amorphous mixed oxide of indium, gallium and zinc in the atomic proportions 2:3:1, In atom (bonded to 4 O at 2.02 to 2.08 Å), pristine, quenched model 7 by r²SCAN with semicore states (remark: such values missed their lab check, which had only other elements; a learned potential made the glass; the sign means little, as η is near 1) → quadrupole coupling C_Q of ¹¹⁵In -127 MHz
a free-standing (0001) film of 7 cation layers cut from wurtzite (P63mc) GaN, 2×2 cell, with 3 × (OH⁻ added on the positive face and H⁺ added on the negative face), doped with 1 Y for Ga per 35 Å² cell, dopants in the middle layers by r²SCAN+rVV10 (remark: not checked against measurements) → mean effective coordination number of Y 4.0, mean bond length of Y 2.156 Å, mean Bader charge of Y 1.96 e, mean change in the bond vectors far from the dopants 0.02 Å
interstitial O atom in the vicinity of the a-Al2O3/a-InGa3Zn2O8 interface, interface 1, depth 5.8 Å (a-InGa3Zn2O8), coordinated by 1 O at charge +2 and by 1 Ga, 2 In, 1 Zn at charge -2 by HISS (remark: one site in one model; the defect moves or rebonds away from this site; its depth differs with its charge; the same calculation in HSE06 missed its lab check) → effective correlation energy U (charge 0) 1.31 eV, effective correlation energy U (charge -1) -1.28 eV
bare α-Al2O3(1-102), O atom (bonded to H and C, and to Al of the surface) of intact adsorbed acetic acid, coverage 0.82 per nm² by r²SCAN+rVV10 (remark: at best metastable, as a reacted form is lower) → bond length O-H 0.98 Å, bond length O-C 1.55 Å, bond length O-Al (to the surface) 1.89 Å, height above the adsorbate-free surface's top heavy atom 1.4 Å